compound & theory & result \\
\hline
Tc(10-10) (P6$_3$/mmc) deposited on TiTc(100) (Pm-3m) & r2SCAN+rVV10 & ideal work of separation 5.45 J/m²; shortest distance across the interface 2.36 angstrom; Φ(film) − Φ(substrate) 0.40 eV \\
PdTe on 4H-SiC(000-1) & r2SCAN & interfacial energy γ 1.20 J/m² \\